{"formula": "La-Cu-Ag compound La₂Cu₂Ag", "sg": "P4/mbm, #127", "xc": "DFT (r2SCAN)", "formation energy [eV atom⁻¹]": -0.18}
{"formula": "ordered CdSe₀.₈S₀.₂", "sg": "R3m, #160", "xc": "DFT (r2SCAN)", "formation energy [eV atom⁻¹]": -0.77}
{"formula": "strontium tin niobium oxide Sr₄Sn₁₁NbO₁₆", "sg": "P1, #1", "xc": "DFT (r2SCAN)", "formation energy [eV atom⁻¹]": -1.82}
{"formula": "ZrGa₈Ge₃Br₃₂", "sg": "C2/m, #12", "xc": "HSE06+D3", "formation energy [eV atom⁻¹]": -0.85}
{"formula": "Er5Sc2Pd2Sn2", "sg": "Imm2", "case": "no spin", "xc": "DFT (r2SCAN)", "formation energy [eV atom⁻¹]": -0.64}
{"formula": "Na₂SiO₃", "sg": "Cmc2₁, #36", "xc": "HSEsol", "formation energy [eV atom⁻¹]": -2.48, "lab value": "formation enthalpy -2.6859 eV/atom (298 K)"}
{"formula": "scandium tin telluride ScSnTe₃", "sg": "P2₁/m, #11", "xc": "r2SCAN+rVV10", "formation energy [eV atom⁻¹]": -0.79}
{"formula": "Lu4TiN5", "sg": "Immm", "xc": "DFT (r2SCAN)", "formation energy [eV atom⁻¹]": -1.97}
{"formula": "Er-Pt compound ErPt₇", "sg": "Fm-3m, #225", "xc": "DFT (r2SCAN)", "formation energy [eV atom⁻¹]": -0.55}
{"formula": "LiCu2F5", "sg": "C2/c", "xc": "DFT (r2SCAN)", "formation energy [eV atom⁻¹]": -2.12}
{"formula": "C₂SO₄F₄", "sg": "P2₁/c, #14", "xc": "r2SCAN+rVV10", "formation energy [eV atom⁻¹]": -1.46}
{"formula": "U-Pt-Al compound U₂PtAl₃", "sg": "P6₃/mmc, #194", "xc": "DFT (r2SCAN)", "formation energy [eV atom⁻¹]": -0.60}